{"compound": "initial complex of WH2Cl4 with BH3 on the gas-phase ligand-exchange pathway to WH3Cl3 + BH2Cl", "system": "calculated as a singlet", "method": "ωB97X-D3(BJ)", "B-Cl distance (bond that the reaction forms) [Å]": 3.02, "B-Cl Mayer bond order (bond that the reaction forms)": 0.00}